Computed values

With r2SCAN on r2SCAN+rVV10 geometries, we obtain for a freestanding (111)-oriented film of cubic HfO2 (P-43m, 5 cation layers thick) (with 2 × (O replaced by 2 F) on each face per 44 Å² cell) (remark: not checked against measurements) an E(parent bulk) − E(monoclinic P21/c bulk) of 176.4 meV per cation.

With one-shot HSE06 on r2SCAN+rVV10 orbitals and geometries, we obtain for a free-standing ZrO2 slab (parent phase: polar orthorhombic Pca21, orientation: (111), cation layers: 5) (polar axis c, with 2 H2O taken up on each face per 46 Å² cell) (remark: not checked against measurements) an E(parent bulk) − E(monoclinic P21/c bulk) of 62.4 meV per cation.

With r2SCAN+rVV10, we obtain for a t-Hf0.5Zr0.5O2 (110) slab in vacuum (P42/nmc, 6 cation layers) (indexed on a 3.6 × 3.6 × 5.2 Å cell, Hf and Zr in alternate planes, with 1 H2O taken up on each face per 26 Å² cell) (remark: not checked against measurements) an E(parent bulk) − E(monoclinic P21/c bulk) of 94.9 meV per cation.